r2SCAN gives trigonal CdMgSSe (P3m1) (-1.5% biaxial strain in the (0001) plane) a lattice constant a of 4.110 Å, a lattice constant c of 6.905 Å, a density of 4.072 g/cm³, a mean distance to the nearest neighbour of 2.517 Å, a shortest distance from Se to its first shell of neighbours of 2.573 Å and a longest distance from Se to its first shell of neighbours of 2.609 Å.